Au₂GaLaSi (P4/nmm, tetragonal) by r2SCAN -> electric field gradient Vzz at Si 0.64 ×10²¹ V/m²
FeRh₂ (I4₁/amd, tetragonal) by r2SCAN with spin–orbit coupling -> μ_orb of Fe (spins ∥ c) 0.062 μB, orbital moment μL of Fe for spins parallel to the a axis 0.063 μB
HfNi₅ (F4̄3m, cubic), neutral missing hafnium atom, Hf-rich by r2SCAN -> unrelaxed defect formation energy 5.79 eV
Co₂Ge₂PdPt (P4mm, tetragonal) by r2SCAN -> electric field gradient Vzz at Pt -16.3 ×10²¹ V/m², asymmetry parameter of the electric field gradient at Pt 0.20
Cu3PS4 (I-42m) by GW (G0W0 from r2SCAN) -> computed band-gap energy 2.0 eV
Bi(0001) on BeO(11−20) (wurtzite structure) by r2SCAN+rVV10 -> interfacial distance 3.14 angstrom
AsGa₄Sb₃ (P4̄3m, cubic), missing arsenic atom by DD-RSH-CAM -> (+1/-1) CTL above the VBM 0.20 eV, (+1/-1) CTL below the CBM 0.27 eV
AlAuCaGa (C2/m, monoclinic) by r2SCAN -> electric field gradient Vzz at Au -8.19 ×10²¹ V/m², asymmetry parameter of the electric field gradient at Au 0.74
BiLaO₄ (C2/c, monoclinic), lanthanum self-interstitial by r2SCAN with HSE06 band edges (remark: further charges may be stable) -> (+3/+1) CTL below the CBM 0.52 eV
CdSe₄Zn₃ (P4̄m2, tetragonal), manganese replacing zinc, 2f site at (0.5, 0.5, 0.26), at the chemical potential limit giving the lowest defect formation energy by r2SCAN+rVV10 with HSE06 band edges -> formation energy with the Fermi level at midgap 0.11 eV
AuGaY₂ (P2₁/m, monoclinic), Au-197 Moessbauer spectrometry by r2SCAN -> quadrupolar splitting for Au 3.43 mm/s, electric field gradient Vzz at Au 32.2 ×10²¹ V/m², asymmetry parameter of the electric field gradient at Au 0.16
film of TaSb₂(101̄) on CuS(0001) by r2SCAN+rVV10 -> W_sep 0.53 J m-2, shortest interatomic distance across the interface 2.58 angstrom, work function difference (film minus the substrate) -0.75 eV
CsInMnTe₃ (C2/c, monoclinic) by r2SCAN with spin–orbit coupling -> magnetic anisotropy energy density 0.00 MJ/m³, magneto-crystalline anisotropy energy E_MCA 0.00 meV per magnetic atom
CuRb₃Si₄ (Pmmn, orthorhombic) by r2SCAN shifted to the HSE06 gap -> direct absorption coefficient at 589 nm 19 per μm
Ni12PtGa3 (P4/mmm) by r2SCAN -> electric field gradient Vzz at Pt 2.79 ×10²¹ V/m², asymmetry parameter of the electric field gradient at Pt 0.00
a-LaAlO₃, selenium replacing aluminum, site average by HSE06 (remark: this method missed its lab check; a learned potential made the glass) -> Et − EV, vertical transition 0 → +1 0.65 eV, vertical charge transition level below the CBM, charge 0 to +1 4.62 eV
AgCaFSe (P4/nmm, tetragonal) by HSE06 with spin–orbit coupling -> a-axis Seebeck coefficient αa (undoped, T = 900 K) -419 μV/K, intrinsic Scc(900 K) -1160 μV/K
AgBa₂O₆Sb (I4/m, tetragonal), positive charge carriers (holes) by HSE06 with spin–orbit coupling -> thermoelectric power (TEP) at 900 K with doping of 1e+18 per cubic centimetre 878 μV/K, thermoelectric power (TEP) at 900 K with doping of 1e+19 per cubic centimetre 680 μV/K, thermoelectric power (TEP) at 900 K with doping of 1e+20 per cubic centimetre 482 μV/K, thermoelectric power (TEP) at 900 K with doping of 1e+21 per cubic centimetre 286 μV/K
Al₃PtZr₃ (Cmcm, orthorhombic) by r2SCAN -> electric field gradient Vzz at Pt -16.8 ×10²¹ V/m², asymmetry parameter of the electric field gradient at Pt 0.88
Cs(O2)4 (Immm) by r2SCAN+rVV10 shifted to the HSE06 gap -> index of refraction at 589 nm 4.17
double perovskite Ca₂FeO₆Os by r2SCAN+U -> electric field gradient Vzz at Os -1.94 ×10²¹ V/m², asymmetry parameter of the electric field gradient at Os 0.51, Os quadrupolar coupling constant CQ (absolute value) 40.2 MHz, highest pure quadrupole resonance frequency of osmium 21.0 MHz
α-Al2O3 (R-3c), Cl on O's site next to La on Al's site by r2SCAN (remark: Cl_O–La_Al(-1) is lower with its parts further apart; the host may rearrange around Cl_O–La_Al(-1); the host may rearrange around Cl_O(-1)) -> pairing energy for (Cl_O-La_Al)⁻¹ from Cl_O⁻¹ + La_Al⁰ (isolated defects minus complex) 0.62 eV
CuNiPd₂ (P4/mmm, tetragonal) by r2SCAN with spin–orbit coupling -> magnetic anisotropy energy density -1.09 MJ/m³, magneto-crystalline anisotropy energy E_MCA -0.36 meV per magnetic atom
AgBaSr (C2/m, monoclinic) by r2SCAN -> partial DOS of Ba 5d states at EF per eV and Ba atom 1.04, partial DOS of Sr 4d states at EF per eV and Sr atom 0.77, partial DOS of Ag 4d states at EF per eV and Ag atom 0.026